Computed values

We ran r2SCAN on substitutional In solute on the Ta site at a coherent (112) twin boundary in tantalum metal in Im-3m (laterally displaced from the ideal structure) and found that its net atomic charge of In from Bader analysis, site nearest the fault plane is -0.62 e, its nearest-neighbour distance of In at the site closest to the fault plane is 2.912 angstrom, its Bader charge of In far from the fault is -0.65 e, its In nearest-neighbour distance far from the fault plane is 2.95 angstrom and its ΔV<sub>rel</sub> at a site remote from the fault plane is 2.8 Å3.
When indium-doped wurtzite AlN (16.7% of cation sites) ((0001) thin film, in-plane biaxial strain +3%, one Al<sub>40</sub>In<sub>8</sub>N<sub>48</sub> quasirandom supercell, homogeneous ferroelectric switching along the path through the planar h-BN-like configuration) is calculated with PBEsol (remark: the same calculation in r2SCAN+rVV10 missed its lab check; real films switch at far lower fields), the intrinsic coercive field from the maximum slope of the switching path, forward is 25.8 MV/cm and the E<sub>c</sub> (intrinsic, max. path slope, backward) is 25.7 MV/cm.
When a Zn atom (bonded to 3 O; 3.12 Å from the defect) at an O vacancy (charge +2; the missing O was bonded to 1 In, 1 Ga and 1 Zn; nearest metals In at 1.8 Å, Zn at 2.1 Å, Ga at 2.5 Å, Zn at 2.8 Å and Zn at 3.1 Å) in InGaZnO<sub>4</sub> in a low-density amorphous state at 5.24 g/cm³ is calculated with LAK on r²SCAN geometries (remark: such values missed their lab check; a learned potential made the glass; includes a lasting rearrangement of the glass), the ⁶⁷Zn C_Q is 42.1 MHz.
We ran r2SCAN on an O atom (bonded to 2 Ga and 1 Zn; 2.91 Å from the defect) (the lower in shift of 2 such) at an O vacancy (charge 0; the missing O was bonded to 3 Ga; nearest metals Ga at 1.6 Å, Ga at 1.7 Å, Ga at 2.4 Å, Ga at 2.8 Å and Zn at 3.1 Å) in amorphous GaZnO_x (Ga/Zn = 2/1) (remark: not checked against measurements; a learned potential made the glass; includes a lasting rearrangement of the glass; with the core hole its sign may differ) and found that its O 1s BE shift (initial state only) vs. mean O BE of the defect-free film is -1.27 eV and its defect-induced initial-state shift in the O 1s binding energy of the same atom is -0.32 eV.
When an In atom (bonded to 6 O; 3.88 Å from the defect) at interstitial H (charge -1; as H on metal; nearest metals Zn at 1.8 Å, In at 1.9 Å, Zn at 2.0 Å, Zn at 3.0 Å and In at 3.1 Å) in amorphous InZnO_x (In/Zn = 1/1) is calculated with LAK on r²SCAN geometries (remark: such values missed their lab check, which had only other elements; a learned potential made the glass; it may ionize in a larger cell; usually not the lowest form at this charge), the ¹¹⁵In quadrupolar coupling constant C_Q is -122 MHz.
We ran HSE06 on r²SCAN+rVV10 geometries on Hf<sub>0.5</sub>Zr<sub>0.5</sub>O<sub>2</sub> in the tetragonal P42/nmc phase with 3.12% silicon substitution on the cation sublattice (σ = 0, single SQS configuration, Zr<sub>16</sub>Hf<sub>15</sub>SiO<sub>64</sub>) (remark: the same calculation in r2SCAN+rVV10 missed its lab check) and found that its energy difference from the polar Pca2_1 phase, E − E(Pca2_1) is 4.8 meV per formula unit.
We ran HSE06 ΔSCF on r²SCAN+rVV10 geometries on a C atom (in a molecule with no bond to the surface; bonded to 2 C; one of 2 alike) of intact adsorbed 3-hexyne on OH-terminated α-cristobalite SiO<sub>2</sub>(101) bearing 4.9 single Si–OH groups per square nanometer (adsorbed at an areal density of 0.61/nm²) (remark: its lab check passed, but had no case like this) and found that its E<sub>B</sub>(C 1s) (adsorbate-free surface E<sub>vac</sub> = 0, calibrated to one experimental line) is 290.03 eV.
When the reaction N-H* + HfCl4 → N-HfCl3* + HCl at a full inhibitor layer of benzoic acid (bound by PhCOOH + NH2* → C7H5O2* + NH3; 4.3 per nm²) on amorphous Si3N4 with 4.3 NH2 and 4.3 NH per nm² (1.16 nm² cell, gas at 10 Pa) is calculated with transition-state theory on r²SCAN+rVV10 (remark: not checked against measurements; from a constrained structure, not a true saddle; its edge-sharing tetrahedra may be unusually reactive; one patch of a glass that a learned potential made; the final products' energy is unknown; the slab has a lower form; with estimated vibrations), the log10 of the net rate per site in s⁻¹ at 150 °C, ignoring competing reactions is -33.8, the log10 of the net rate per site in s⁻¹ at 250 °C, ignoring competing reactions is -27.7 and the log10 of the net rate per site in s⁻¹ at 350 °C, ignoring competing reactions is -23.5.
When TMA on the clean Pd(111) surface (intact molecule, surface coverage 0.95 nm^-2) is calculated with rev-vdW-DF2 (remark: the same calculation in r2SCAN+rVV10 missed its lab check; partly dissociated, with a bond stretched by over 18%), the adsorption energy relative to ½ Al2Me6 is -1.58 eV.
We ran PBEsol at r²SCAN's lattice on the H<sub>i</sub>–F<sub>O</sub> complex in hafnium zirconate in Pc (polar o-phase, alternating Hf/Zr (001) layers, q = -2, 3-coordinate O site, defect point group C1) and found that its length of the shortest H–Zr bond at the defect center in a supercell of 96 lattice sites with single-k-point sampling is 1.919 angstrom and its F-Hf bond distance at the defect in the 96-site cell with one k-point is 2.184 angstrom.
When the reaction Mo(MeCp)(CO)2(NO) → Mo(MeCp)(CO)(NO)* + CO* (Mo(MeCp)(CO)2(NO) = dicarbonyl(methylcyclopentadienyl)(nitrosyl)molybdenum) on bare (0001) face of cobalt (in-plane cell area 0.84 nm², pressure of the gas 10 Pa) is calculated with transition-state theory on optB88-vdW//r²SCAN+rVV10 (remark: r2SCAN+rVV10 missed its lab check on sticking probabilities; a higher saddle may lie on the way), the log k (base 10, k in s⁻¹) for the surface reaction from the adsorbed state at 250 °C is 10.2.
When substitutional Cd solute on the Pt site at a coherent (111) twin boundary in platinum in Fm-3m is calculated with r2SCAN (remark: not checked against measurements), the ΔE<sub>seg</sub> (site adjacent to the fault plane, nearest position, negative = segregation favored) is -0.030 eV and the ΔE<sub>seg</sub> (most favorable site near the fault, negative = segregation favored) is -0.069 eV.
We ran HSE06 on C on O's site next to F on O's site in monoclinic HfO2 in P21/c (charge 0, spin 1/2, on the O site with 4 Hf at a mean 2.20 Å and the O site with 3 Hf at a mean 2.08 Å, about C1 symmetry, nucleus: C with 4 Hf at 2.18 to 2.24 Å, part of the defect and with the most spin) (remark: this charge is never the stable one) and found that its carbon-13 contact hyperfine coupling is 20.7 MHz, its axial component b of the carbon-13 hyperfine tensor (A∥ = a + 2b) is 58.0 MHz, its local spin population from Voronoi analysis is 0.683 electrons, its s-projected spin magnetization within the atom's PAW sphere is 0.014 electrons and its p-orbital spin population in the atom's PAW sphere is 0.335 electrons.
We ran DD-PBE0 on one added water molecule (whole or as two hydroxyls) in amorphous In-Ga oxide (In:Ga = 1:1) (at a site beside a void where it rests at charge 0 as two hydroxyls, with O bonded to In at 2.16 Å, In at 2.31 Å, In at 2.50 Å, and O bonded to Ga at 1.95 Å, In at 2.35 Å, In at 2.38 Å) (remark: a learned potential made the glass; not checked against measurements, and a related check on crystals missed; one site in one model) and found that its energy change on splitting the molecule into two hydroxyl groups is -0.43 eV.
We ran PBEsol on polar orthorhombic (Pca21) HfO<sub>2</sub> with Sr on 3.12% of the cation sites and compensating vacancies on 1.56% of the O sites (Hf<sub>31</sub>SrO<sub>63</sub> SQS (one configuration), (111) film strained biaxially by 0%, collective polarization reversal, o-t-o path) (remark: the same calculation in r2SCAN+rVV10 missed its lab check; the tetragonal structure is distorted; real films switch at far lower fields) and found that its intrinsic coercive field from the maximum slope of the switching path, forward is 17.9 MV/cm and its E<sub>c</sub> (intrinsic, max. path slope, backward) is 12.1 MV/cm.
When aluminum at the Σ9 (221)[1-10] symmetric tilt grain boundary in fcc copper (1 solute atom per 0.77 nm²) is calculated with PBEsol (remark: only its sign in r2SCAN was checked against measurements), the solute-induced change in the work of separation per solute atom in the Rice-Wang model, lowest-energy site on either fracture surface (negative = embrittling) is -0.12 eV.
When As on O's site in β-Ga2O3 in C2/m (on the O site with 4 Ga neighbours at a mean 2.01 Å, net spin 0 μB at charge +5 and 1 μB at charge +4) is calculated with HISS + one-dimensional multiphonon theory with HSE06 coupling (remark: it has rearranged away from the named sites; the same atoms are lower as another defect; one charge is never the lowest (negative U); an unsure charge correction; from an extrapolated curve; near or past the s-wave limit, so it only shows fast capture; such values missed their lab check badly, and real capture can be far faster), the direct non-radiative multiphonon capture cross-section for electrons at 300 K, defect initially in charge state +5 is 2.4e-13 cm².
We ran PBE0-D3(BJ)//ωB97X-D3(BJ) on the gas-phase bond fission of GeF(OH)<sub>2</sub> yielding Ge(OH)<sub>2</sub> + F (remark: not checked against measurements) and found that its bond dissociation energy at 0 K is 3.11 eV.
When boron-doped wurtzite Al<sub>0.67</sub>Sc<sub>0.33</sub>N (12.5% of cation sites) (σ = 0, single SQS configuration, Al<sub>26</sub>Sc<sub>16</sub>B<sub>6</sub>N<sub>48</sub>) is calculated with r2SCAN (remark: not checked against measurements), the cell parameter a is 3.241 angstrom and the c-axis lattice parameter is 4.913 angstrom.
We ran RPBE on rescaled rev-vdW-DF2 geometries on B in place of one Al atom in the top plane of the Al/Ru-terminated RuAl(110) surface (remark: the same calculation in rev-vdW-DF2 missed its lab check on pure metals) and found that its substitution energy of B for Al (B referenced to gas-phase BH<sub>3</sub> minus 3/2 H<sub>2</sub>, Al to solid Al) is 0.60 eV and its E<sub>seg</sub> (vs. equivalent site 4.2 Å deep, negative when this site is preferred) is -0.60 eV.
When one H2 molecule on free-standing monolayer h-BN with a single N vacancy (the relaxed defect's two sides differ, and one is called the upper, dissociated and chemisorbed) is calculated with rev-vdW-DF2 on r²SCAN+rVV10 geometries (remark: one such state, which may not be the lowest), the net spin magnetisation is 1 μB.
When Pd at the coincidence interface of Cu(111) with Ti-terminated TiN(111) (one solute atom per 0.66 nm², matched at 4:3 surface cells, rotated by 30°, TiN strained by -2.4% and -2.4%) is calculated with RPBE (remark: not checked against measurements; an idealized interface, with no sites tried inside the TiN), the ΔE<sub>seg</sub> for the most stable segregation site, bulk Cu substitutional reference (negative = attractive) is -0.27 eV.
When an In atom (bonded to 6 O; 3.06 Å from the defect) at interstitial H (charge -1; as a hydroxyl; nearest metals Zn at 2.3 Å, Zn at 2.4 Å, In at 2.7 Å, In at 2.7 Å and In at 3.1 Å) in amorphous In-Ga-Zn oxide (In:Ga:Zn = 5:1:6) is calculated with HSE06 on r²SCAN geometries (remark: such values missed their lab check, which had only other elements; a learned potential made the glass; metals trap two of the electrons, and in HSE06 such forms are almost never as stable as charge +1; includes a lasting rearrangement of the glass), the ¹¹⁵In quadrupolar coupling constant C_Q is -212 MHz.
We ran r²SCAN + spin-orbit coupling on LuCoGe<sub>2</sub> in Cmcm (DFT-r2SCAN optimised structure, a<sub>0</sub> < c<sub>0</sub> < b<sub>0</sub>) and found that its G/A (ballistic) across (001) is 0.718 ×10¹⁵ S/m², its G/A (ballistic) across (100) is 0.607 ×10¹⁵ S/m², its G/A (ballistic) across (010) is 0.297 ×10¹⁵ S/m², its G/A (ballistic) across (110) is 0.597 ×10¹⁵ S/m², its G/A (ballistic) across (101) is 0.678 ×10¹⁵ S/m² and its G/A (ballistic) across (011) is 0.702 ×10¹⁵ S/m².